- manganese mercury telluride Mn3HgTe4 in No. 1, uniaxial strain ε = +3% along [010]: r²SCAN+rVV10 maximum local spin moment 4.512 μ_B